{"formula": "orthorhombic nickel monosilicide", "sg": "Pnma", "xc": "HSE06 hybrid DFT", "theoretical VBM–CBM gap [eV]": 0.00, "observed": "band gap = 0 eV (metallic, no gap)"}
{"formula": "Ti2Cr", "sg": "I4/mmm", "xc": "PET-OMat-S (machine-learned potential)", "G_VRH [GPa]": 15.35, "Hill-averaged Young's modulus [GPa]": 44.11, "elastic tensor component C11 [GPa]": 193.7, "elastic tensor component C12 [GPa]": 90.07, "elastic tensor component C13 [GPa]": 87.63, "elastic tensor component C33 [GPa]": 146.1}
{"formula": "W3S7O2", "sg": "Cmmm", "xc": "r2SCAN meta-GGA", "cell volume per atom [Å³ per atom]": 24.7}
{"formula": "ordered Cd0.5Zn0.5Te", "sg": "Pmc21", "case": "(110) surface, 11.5 Å thick", "xc": "HSE06 hybrid DFT", "valence band maximum below the vacuum level [eV]": 5.74}